Computed values

compound  space group  theory  volume [Å3/atom]
ZrZn6O8  #225  PBEsol  10.7